a-SiO$_{2}$ with a free-OH surface coverage of 1.4 groups/nm², etch step (*O)SiF3 + HCl(g) → *OH + SiClF3(g) (HCl breaking the last Si-O back bond; once the site has reacted with 2 HF), reaction site: Si, initial bonds to F: 1.56, 1.57 and 1.58 Å, to O: 1.59 Å, bond broken: 1.59 Å, cell area: 1.45 nm²
functional: HSE06-D3(BJ)//r2SCAN+rVV10 with a ωB97M-V cluster correction
remark: not checked against measurements; one patch of a glass that a learned potential made; one site of one small amorphous model; the surface is metastable, as it has a lower form
adsorption energy ΔE$_{ads}$ of the unreacted species (more negative = more strongly bound): -0.22 eV
reaction energy from separated reactants to separated products: 0.62 eV
reaction energy before product desorption (relative to isolated reactants): 0.16 eV
energy required to desorb the volatile reaction product: 0.46 eV

Ge(100)-(2×1), with one Cl on each dimer atom, etch step (*Ge)2GeCl2 + HF(g) → (*Ge)GeCl2F + *GeH (HF breaking the Ge-Ge back bond; once the site has reacted with 1 Cl2), 1.28 nm² cell
functional: HSE06-D3(BJ)//r2SCAN+rVV10
remark: not checked against measurements; includes the strain of a crowded layer
adsorption energy ΔE$_{ads}$ of the unreacted species (more negative = more strongly bound): -0.24 eV
product energy relative to the separated reactants: -0.58 eV